Computed values

Within HSE06 hybrid DFT, ordered Al0.5In0.5S (R3m) is found to have a calculated minimum vertical band gap of 2.090 eV. Within optB88-vdW, Ta4AuC2Sb (P-6m2) (on the lattice of Ta4AuC2As) is found to have a density of states within about 0.2 eV of the Fermi energy of 0.265 states/eV per atom. Within rev-vdW-DF2, SnC2N2Se2 (P-1) (at 3 GPa) is found to have a CBM effective mass of 0.97 m_0. Within MVS, Cs3TaSeTe3 (R3m) is found to have a directional harmonic mean hole mass ⟨1/m_h*⟩⁻¹ of 1.180 m_0. Within r²SCAN-L, RuPt (P4/mmm) (+1.12% shear strain between [001] and [100]) is found to have a density of states within about 0.2 eV of the Fermi energy of 1.467 states/eV per atom, a mean magnitude of the group velocity on the Fermi surface of 4.460 10⁵ m/s, an elastic strain energy of 1.133 meV atom⁻¹ and a tangential stress of 2.147 GPa. PdCu (R-3m) (at 6 GPa) was studied in r2SCAN meta-GGA, where its reflectivity at 589 nm equals 65.94 %, its RI at 589 nm equals 2.142, its imaginary part of the refractive index at 589 nm equals 3.909, its RI at 193 nm equals 1.111 and its imaginary part of the refractive index at 193 nm equals 1.659. BaMgC2N4 (R-3m) was studied in HSE06 hybrid DFT, where its calculated minimum vertical band gap equals 3.693 eV. SrAgSb (P-6m2) was studied in HSE06 hybrid DFT, where its calculated band gap E_g equals 0.30 eV. Within SG4, Ag7Cu (Fm-3m) is found to have a lowest zone-center optical phonon frequency (negative if imaginary) of 61.06 cm-1. KCeRu2O6 (P4/mmm) was studied in SevenNet-l3i5 (machine-learned potential) (remark: without LO-TO splitting), where its highest phonon wavenumber at q = 0 (without LO–TO splitting) equals 759 cm-1. Within r2SCAN meta-GGA, VB3 (R-3m) (-0.8% uniaxial strain along [1-100]) is found to have an average volume per atom of 7.7 Å³/atom. Within DFT (PBEsol), bismuth disulfide (C2/c) is found to have an average volume per atom of 24.4 Å³/atom.